Computed values

Formula	Symmetry	experimental value	Method	Bulk modulus [GPa]
MgO	Fm-3m	bulk modulus 160 GPa (cubic)	PBEsol	161
TiCuAl₂	No. 123	-	SevenNet-0 (machine-learned potential)	121